First-principles data

crystal, case, method, remark, result
amorphous indium-gallium oxide (1:1 In:Ga), "O atom (neighbours Ga at 1.83 Å (which has 4 O), Ga at 2.01 Å (6 O), In at 2.11 Å (5 O)), no defects, quench #5", LAK ΔSCF on r²SCAN geometries, not checked against measurements; a learned potential made the glass, ΔBE(O 1s) relative to the O mean in the defect-free film -0.17 eV
bare iridium (111) substrate, "band of the scissor of CH2 bonded to C and Ir (mixed with the antisymmetric deformation of CH3 bonded to C; one mode per cell) at the reacting site before the step Et* + H* → C2H6 (earlier: C2H6 dissociates at a bond to H), simulation cell of 1.0 nm²", r²SCAN+rVV10, such values missed their lab check in r2SCAN+rVV10, band position (harmonic approximation) 1426 cm^-1